Calculated properties

According to r²SCAN, RbCdBiBr5Cl (P1) has an energy of mixing from RbCdBiBr6 and RbCdBiCl6 in the P312 structure of -0.479 meV/atom.